According to ωB97M-V//ωB97X-D3(BJ), the gas-phase dissociation Re(NMe2)⁺ → Re + NMe2⁺ (rearranged) (remark: not checked against measurements; a ground state's spin is unsure) has a dissociation energy (T = 0 K) of 0.98 eV.